DFT results

monoclinic W2Re2SSe7 [Pm, no. 6] by rVV10 → E_f -0.30 eV/atom
tetragonal WTiO4 [I-4m2, no. 119] by r2SCAN → a-axis lattice constant 3.911 Å, cell length c 8.638 Å, crystal density 7.433 g/cc, mean distance to the closest neighbouring atom 1.957 Å, min. Ti–1NN distance 1.958 Å, longest Ti–neighbour distance in the first coordination sphere 2.102 Å
monoclinic SnSi4CGe4 [Cm, no. 8], (001) in-plane biaxial strain of +1.6%, no out-of-plane cell relaxation by PBEsol → DOS near E_F (about ±0.2 eV) 0.082 states/eV per atom, E(ε) − E(0) 5.973 meV per atom, average in-plane stress (σ_xx + σ_yy)/2 (tensile > 0) 3.018 GPa
rhombohedral ordered Cd0.5Zn0.5S [R3m, no. 160] by Stillinger-Weber (force field) → min. optical phonon freq. at Γ (imag. as negative) 98.43 cm-1
trigonal Se [P3121, no. 152] by WC → calculated band gap 0.95 eV; vs observed: band gap 1.74 eV
orthorhombic Pb5C3 [Pmm2, no. 25] by PBE → DOS near E_F (about ±0.2 eV) 0.325 states/eV per atom
ZrTiCrN3 [P3m1] by LDA (remark: not the ground state) → magnetic moment 0.30 μ_B/atom
tetragonal K2BiNbO6 [P4/mmm, no. 123] by PBE (remark: doubtful) → DOS near E_F (about ±0.2 eV) 0.134 states/eV per atom
hexagonal TiSiC2 [P63mc, no. 186], same cell size and shape as HfSiC2 by PBEsol → min. optical phonon freq. at Γ (imag. as negative) 94.05 cm-1
protoenstatite (MgSiO3) by HSE06@PBE → calculated E_g^dir 6.771 eV; vs observed: MgSiO3 (enstatite, Pbca): band gap 8.8 eV (300 K, normal-incidence specular reflectance)
rhombohedral ZnGeN2 [R3m, no. 160], -1% strain applied along the [0001] axis by PBEsol → min. optical phonon freq. at Γ (imag. as negative) 119.7 cm-1
WSeTe, sheet, +1% biaxial strain in its plane by HSE06 → calculated band gap 1.84 eV
stannite-type Cu2ZnSnSe4, +0.8% strain applied along the [100] axis by r2SCAN → calculated band gap 0.00 eV; vs observed: unstrained Cu2ZnSnSe4 (I-4): band gap 1.0 eV (direct)
cubic La6Mn23C [Fm-3m, no. 225] by PBE → magnetic moment 1.12 μ_B/atom
hexagonal Os [P63/mmc, no. 194] by LAK → DOS near E_F (about ±0.2 eV) 0.563 states/eV per atom, average v_F 8.145 10⁵ m/s
ZrGeSi2O8 [P3] by PBE → calculated E_g^dir 4.458 eV